Simulation summary

An O atom (bonded to 1 In, 1 Ga and 1 Zn at 1.89 to 2.07 Å) in amorphous InGaZnO4 (cooled at 3 K/ps) (defect-free, quenched sample 5) was studied in LAK on r2SCAN geometries (remark: such values missed their lab check; a learned potential made the glass), where its ¹⁷O quadrupole coupling constant (C_Q) equals 4.33 MHz.